First-principles data

We ran r²SCAN on Sc3IrRhCu in C2/m and found that its Ir–neighbour distance averaged over the 8 closest atoms is 2.790 Å and its Rh–neighbour distance averaged over the 8 closest atoms is 2.790 Å.
We ran GGA-PBEsol on IrRuCo2Ni4Al8 in Fmm2 and found that its Ir–neighbour distance averaged over the 8 closest atoms is 2.530 Å.
We ran r²SCAN on IrRuRh4Ni2Al8 in Imm2 and found that its Ir–neighbour distance averaged over the 8 closest atoms is 2.574 Å.